First-principles data

At the r2SCAN meta-GGA level, CoNi₂Ga (P4/mmm, tetragonal) (biaxially strained by -1% in the (001) plane) shows a lowest zone-centre optic mode frequency (negative when imaginary) of 170.4 cm-1.
According to PET-OMAD-S (machine-learned potential), In5AlN4As2 (P3m1) has a lowest zone-centre optic mode frequency (negative when imaginary) of 18.79 cm-1.
At the MACE-MPA-0 (machine-learned potential) level, V₄C₂GaSn (P6̄m2, hexagonal) shows a lowest zone-centre optic mode frequency (negative when imaginary) of 69.07 cm-1.
According to PET-OMat-S (machine-learned potential), ordered Ca₂Sn₀.₇₅Ge₀.₂₅P₂ (P1, triclinic) has a lowest zone-centre optic mode frequency (negative when imaginary) of 47.95 cm-1.
According to PET-OMat-S (machine-learned potential), Fe₂Pb (P3̄m1, trigonal) has a lowest zone-centre optic mode frequency (negative when imaginary) of 52.79 cm-1.
According to DFT (PBEsol), Nb4Zn3 (P6/mmm) has a lowest zone-centre optic mode frequency (negative when imaginary) of 132.7 cm-1.
At the SevenNet-l3i5 (machine-learned potential) level, ordered Ca₃Sn₀.₅Si₀.₅O (P4/mmm, tetragonal) shows a lowest zone-centre optic mode frequency (negative when imaginary) of 54.42 cm-1.
At the optPBE-vdW level, Mg₂SnTe₄ (I4̄2m, tetragonal) shows a lowest zone-centre optic mode frequency (negative when imaginary) of 49.19 cm-1.
At the DFT (PBEsol) level, Ag₅Au₃ (P2/m, monoclinic) shows a lowest zone-centre optic mode frequency (negative when imaginary) of 59.27 cm-1.
According to MACE-MPA-0 (machine-learned potential), LaY₂Lu₃O₉ (Cm, monoclinic) has a lowest zone-centre optic mode frequency (negative when imaginary) of 56.22 cm-1.
According to DFT (PBEsol), Mo₂Ag₂NiAl₃ (P4mm, tetragonal) has a lowest zone-centre optic mode frequency (negative when imaginary) of 100.4 cm-1.
At the SevenNet-l3i5 (machine-learned potential) level, AgYIn₂I₆ (R3, rhombohedral) shows a lowest zone-centre optic mode frequency (negative when imaginary) of 23.07 cm-1.